Task: estimate the rev-vdW-DF2 result for CC(O)CHC(C)O on Rh(211).
Answer: net atoms-in-molecules (AIM) charge of the adsorbate -1.28 e, adsorption-induced work function shift Δφ for a surface area of 1.07 nm² per adsorbate 0.21 eV and highest harmonic vibrational frequency of the adsorbate 3069 cm^-1

Task: estimate the rev-vdW-DF2 result for the CH2CH2CH2CH2CH ring adsorbed on the Si-terminated (011) face of RhSi in the MnP structure (cell setting b < a < c).
Answer: net atoms-in-molecules (AIM) charge of the adsorbate -0.61 e, adsorption-induced work function shift Δφ for a surface area of 1.58 nm² per adsorbate -0.23 eV and highest harmonic vibrational frequency of the adsorbate 2988 cm^-1

Task: estimate the rev-vdW-DF2 result for Zr(CH3)Cp2 adsorbed on Si-terminated ZrSi2(021) (axes c < a < b).
Answer: net atoms-in-molecules (AIM) charge of the adsorbate -0.01 e, adsorption-induced work function shift Δφ for a surface area of 1.53 nm² per adsorbate -1.29 eV and highest harmonic vibrational frequency of the adsorbate 3165 cm^-1

Q: What does r²SCAN+rVV10 give for MeNH2 adsorbed on bare Ru(0001) (coverage 0.99 per nm², intact)?
A: The net QTAIM charge of the adsorbate is 0.12 e and the ΔWF on adsorption is -0.97 eV.

Task: estimate the r²SCAN+rVV10 result for SiMe4 adsorbed on fluorinated α-Al2O3(0001), with 15.3 bridging F per nm² (coverage 0.73 per nm², intact).
Answer: net QTAIM charge of the adsorbate 0.02 e and E_vac(after adsorption) − E_vac(before adsorption) 0.03 eV

Q: What does r²SCAN+rVV10 give for N2O adsorbed on Si0.5Ge0.5(100), with OH on each dimer's Si and H on its Ge, on alternate sides of the row (coverage 0.82 per nm², intact) (remark: one random arrangement of the alloy; at best metastable, as a reacted form is lower in r2SCAN+rVV10)?
A: The net QTAIM charge of the adsorbate is -0.02 e and the E_vac(after adsorption) − E_vac(before adsorption) is 0.09 eV.

Q: What does rev-vdW-DF2 give for atomic C adsorbed on Ru/Si-terminated CsCl-type RuSi(110)?
A: The net atoms-in-molecules (AIM) charge of the adsorbate is -1.91 e, the adsorption-induced work function shift Δφ for a surface area of 0.97 nm² per adsorbate is -0.03 eV and the highest harmonic vibrational frequency of the adsorbate is 859 cm^-1.

Q: What does rev-vdW-DF2 give for CH3CHCH3(ads) on TiN(100) with N/Ti termination?
A: The net atoms-in-molecules (AIM) charge of the adsorbate is -0.53 e, the adsorption-induced work function shift Δφ for a surface area of 1.07 nm² per adsorbate is 0.35 eV and the highest harmonic vibrational frequency of the adsorbate is 2982 cm^-1.

Task: estimate the r²SCAN+rVV10 result for TiCl4 on bare hex-La2O3(0001) (coverage 0.83 per nm², intact).
Answer: net QTAIM charge of the adsorbate -0.47 e and E_vac(after adsorption) − E_vac(before adsorption) 0.98 eV

Q: What does r²SCAN+rVV10 give for SiMe3(NEt2) adsorbed on α-cristobalite SiO2(101) with 2.4 OSiMe3 and 2.4 OH per nm² (coverage 0.61 per nm², intact) (remark: one of several forms of this termination)?
A: The net QTAIM charge of the adsorbate is 0.01 e and the E_vac(after adsorption) − E_vac(before adsorption) is 0.06 eV.

Task: estimate the rev-vdW-DF2 result for Hf(MeCp)(NH) adsorbed on Hf/N-terminated HfN(100).
Answer: net atoms-in-molecules (AIM) charge of the adsorbate -0.44 e, adsorption-induced work function shift Δφ for a surface area of 1.03 nm² per adsorbate 0.28 eV and highest harmonic vibrational frequency of the adsorbate 3440 cm^-1

Q: What does rev-vdW-DF2 give for CH3C(CH3)NC(CH3)N on Cu(111)?
A: The net atoms-in-molecules (AIM) charge of the adsorbate is -0.44 e, the adsorption-induced work function shift Δφ for a surface area of 0.9 nm² per adsorbate is -1.24 eV and the highest harmonic vibrational frequency of the adsorbate is 3052 cm^-1.

Q: What does r²SCAN+rVV10 give for hexafluorobutadiene adsorbed on bare Co(0001) (coverage 1.19 per nm², intact)?
A: The net QTAIM charge of the adsorbate is -1.06 e, the ΔWF on adsorption is 0.11 eV and the size of the Hirshfeld-partitioned spin moment on the adsorbed species is 0.20 μB.

Task: estimate the r²SCAN+rVV10 result for ZnMe2 adsorbed on hydroxylated wurtzite ZnO(10-10), with 3.0 terminal OH, 3.0 bridging OH and 3.0 H2O per nm² (coverage 0.75 per nm², intact).
Answer: net QTAIM charge of the adsorbate -0.01 e and E_vac(after adsorption) − E_vac(before adsorption) 0.35 eV

Q: What does rev-vdW-DF2 give for HfCp2 adsorbed on Si-terminated HfSi(210) (axes b < c < a)?
A: The net atoms-in-molecules (AIM) charge of the adsorbate is 0.35 e, the adsorption-induced work function shift Δφ for a surface area of 2.14 nm² per adsorbate is -0.75 eV and the highest harmonic vibrational frequency of the adsorbate is 3162 cm^-1.

Q: What does rev-vdW-DF2 give for CH3N(ads) on CoSi(100) with Co/Si termination?
A: The net atoms-in-molecules (AIM) charge of the adsorbate is -1.31 e, the adsorption-induced work function shift Δφ for a surface area of 1.17 nm² per adsorbate is -0.34 eV and the highest harmonic vibrational frequency of the adsorbate is 2991 cm^-1.

Task: estimate the r²SCAN+rVV10 result for atomic F on m-HfO2(001) with 7.6 bridging OH per nm² (hydroxylated surface) (coverage 0.95 per nm²) (remark: a bond of the surface opens).
Answer: net QTAIM charge of the adsorbate -0.77 e, E_vac(after adsorption) − E_vac(before adsorption) 0.02 eV and size of the Hirshfeld-partitioned spin moment on the adsorbed species 0.00 μB

Task: estimate the rev-vdW-DF2 result for MoH2(cyclo[CCHCHCHCH])Cp adsorbed on Mo(321) (remark: some starts fell apart, so it may be short-lived).
Answer: net atoms-in-molecules (AIM) charge of the adsorbate -2.43 e, adsorption-induced work function shift Δφ for a surface area of 1.67 nm² per adsorbate -0.37 eV and highest harmonic vibrational frequency of the adsorbate 3085 cm^-1

Q: What does rev-vdW-DF2 give for AlH2 adsorbed on Al/Sc-terminated Al3Sc(111) (remark: some starts fell apart, so it may be short-lived)?
A: The net atoms-in-molecules (AIM) charge of the adsorbate is -0.22 e, the adsorption-induced work function shift Δφ for a surface area of 1.16 nm² per adsorbate is 0.17 eV and the highest harmonic vibrational frequency of the adsorbate is 1885 cm^-1.

Task: estimate the rev-vdW-DF2 result for CH2CHCHC adsorbed on Si-terminated C49-TiSi2(021) (axes a < c < b).
Answer: net atoms-in-molecules (AIM) charge of the adsorbate -2.34 e, adsorption-induced work function shift Δφ for a surface area of 1.36 nm² per adsorbate -0.40 eV and highest harmonic vibrational frequency of the adsorbate 2976 cm^-1

Q: What does r²SCAN+rVV10 give for SiPh(OMe)3 adsorbed on bare Cu2O(111) (coverage 0.81 per nm², intact) (remark: the surface is metastable, as it has a lower form)?
A: The net QTAIM charge of the adsorbate is 0.16 e and the E_vac(after adsorption) − E_vac(before adsorption) is -1.17 eV.

Q: What does r²SCAN+rVV10 give for (benzene)(1,3-cyclohexadiene)ruthenium adsorbed on bare W(110) (coverage 0.88 per nm², intact) (remark: partly dissociated, with a bond stretched by over 18%)?
A: The net QTAIM charge of the adsorbate is -1.97 e and the ΔWF on adsorption is -1.18 eV.

Q: What does r²SCAN+rVV10 give for MoF6 adsorbed on germanium (100)-(2×1) terminated with one Cl per dimer atom (coverage 0.78 per nm², intact) (remark: the gap nearly closes, so it's sensitive to the cell and method)?
A: The net QTAIM charge of the adsorbate is -0.06 e and the E_vac(after adsorption) − E_vac(before adsorption) is -0.02 eV.

Q: What does r²SCAN+rVV10 give for SiHMe3 adsorbed on 4H-SiC(0001), with one H on each top Si atom (coverage 1.02 per nm², intact)?
A: The net QTAIM charge of the adsorbate is -0.01 e and the E_vac(after adsorption) − E_vac(before adsorption) is 0.20 eV.

Task: estimate the rev-vdW-DF2 result for atomic Cl adsorbed on Al-terminated θ-CuAl2(001) precovered with 8.2 Cl per nm² (1.46 nm² cell) (remark: the surface itself rearranges).
Answer: net atoms-in-molecules (AIM) charge of the adsorbate -0.84 e, adsorption-induced work function shift Δφ 0.12 eV and highest harmonic vibrational frequency of the adsorbate 263 cm^-1

Task: estimate the rev-vdW-DF2 result for Mo(PF3)4 adsorbed on the Si-terminated (10-11) surface of hexagonal MoSi2.
Answer: net atoms-in-molecules (AIM) charge of the adsorbate -0.01 e, adsorption-induced work function shift Δφ for a surface area of 1.78 nm² per adsorbate 0.11 eV and highest harmonic vibrational frequency of the adsorbate 863 cm^-1

Q: What does rev-vdW-DF2 give for PO adsorbed on Si-terminated TaSi2(10-12) (remark: some starts fell apart, so it may be short-lived)?
A: The net atoms-in-molecules (AIM) charge of the adsorbate is -1.53 e, the adsorption-induced work function shift Δφ for a surface area of 1.53 nm² per adsorbate is 0.01 eV and the highest harmonic vibrational frequency of the adsorbate is 491 cm^-1.

Task: estimate the r²SCAN+rVV10 result for HCl adsorbed on silicon (100)-(2×1) terminated with one Cl per dimer atom (coverage 0.85 per nm², intact).
Answer: net QTAIM charge of the adsorbate 0.00 e and E_vac(after adsorption) − E_vac(before adsorption) 0.28 eV

Q: What does rev-vdW-DF2 give for CH3C(CH2)N adsorbed on the Si-terminated CoSi2(111) surface?
A: The net atoms-in-molecules (AIM) charge of the adsorbate is -1.27 e, the adsorption-induced work function shift Δφ for a surface area of 1.12 nm² per adsorbate is -0.83 eV and the highest harmonic vibrational frequency of the adsorbate is 3040 cm^-1.

Q: What does rev-vdW-DF2 give for CH3C(CH2)NC(CH3)NC(CH2)CH2 adsorbed on Ni-terminated δ-Ni2Si(100) (axes b < a < c)?
A: The net atoms-in-molecules (AIM) charge of the adsorbate is -1.03 e, the adsorption-induced work function shift Δφ for a surface area of 1.57 nm² per adsorbate is -0.94 eV and the highest harmonic vibrational frequency of the adsorbate is 3123 cm^-1.

Task: estimate the r²SCAN+rVV10 result for Cl2 on am-InGaZnO4 with a surface OH concentration of 6.9×10¹⁴ cm⁻² (coverage 0.86 per nm², intact) (remark: one small patch, and a learned potential made the glass; the surface is metastable, as it has a lower form).
Answer: net QTAIM charge of the adsorbate -0.17 e and E_vac(after adsorption) − E_vac(before adsorption) 0.17 eV

Task: estimate the rev-vdW-DF2 result for COH adsorbed on Al/Co-terminated CoAl(110).
Answer: net atoms-in-molecules (AIM) charge of the adsorbate -0.65 e, adsorption-induced work function shift Δφ for a surface area of 0.91 nm² per adsorbate -0.32 eV and highest harmonic vibrational frequency of the adsorbate 3518 cm^-1